DFT results

Ni6AsP in Amm2
functional: r2SCAN meta-GGA
Ni 3d orbital occupancy per atom: 8.9
occupied Ni 3d band centre relative to E_F: -2.11 eV
As 4s orbital occupancy per atom: 1.6
occupied As 4s band centre relative to E_F: -12.91 eV
As 4p orbital occupancy per atom: 3.8
occupied As 4p band centre relative to E_F: -5.70 eV

Cu4Al in I4/m
functional: r2SCAN meta-GGA
average interband ε₂ between 800 and 2500 nm: 19

YMgZn in P-62m
functional: r2SCAN meta-GGA
imaginary part of the dielectric constant due to interband transitions at 3 eV: 6.9
imaginary part of the dielectric constant due to interband transitions at 5 eV: 6.2

Zr5AgPb3 in P63/mcm
functional: r2SCAN meta-GGA
unscreened Drude plasma energy: 2.60 eV
minimum Drude plasma frequency over polarization directions: 1.73 eV
lowest bulk plasmon energy: 15.34 eV
solar absorptance of an opaque sample: 48 %
visible light transmittance of a 10 nm film: 26 %
bandwidth of hyperbolic dispersion: 0.00 eV